a-SiO2 slab with 4.1 surface OH per nm², reaction O-[C3H9Si]* + Ru(EtCp)(NC4H4) → O-Ru(NC4H4)* + [C3H9Si]EtCp (Ru(EtCp)(NC4H4) = (ethylcyclopentadienyl)(pyrrolyl)ruthenium) at a full inhibitor layer of (dimethylamino)trimethylsilane (bound by SiMe3(NMe2) + H* → SiC3H9* + C2H7N; 2.8 per nm²), lateral cell area: 1.45 nm²
functional: r²SCAN+rVV10
remark: not checked against measurements; from a constrained structure, not a true saddle; one patch of a glass that a learned potential made; the slab has a lower form
TS energy relative to separated reactants: 3.90 eV
activation barrier relative to the adsorbed state: 4.52 eV